Computed values

[r²SCAN ΔSCF] low-density a-InGaZnO4 (ρ = 5.24 g/cm³), Zn atom (with a share of the trapped electrons; neighbours O at 1.89 and 1.95 Å; nearest metal Zn at 2.56 Å; 1.77 Å from the defect) at an O vacancy holding one H (charge -1; as H on metal; the missing O was bonded to 1 In and 2 Zn; nearest metals In at 1.7 Å, Zn at 1.8 Å, Zn at 1.9 Å, Zn at 2.5 Å and Zn at 3.2 Å) (remark: not checked against measurements; a learned potential made the glass; metals trap two of the electrons, and in HSE06 such forms are almost never as stable as charge +1; without the cell's charged background, about 0.2 eV higher per unit of positive charge): Zn 2p binding energy relative to the average for zinc in the defect-free film = 0.15 eV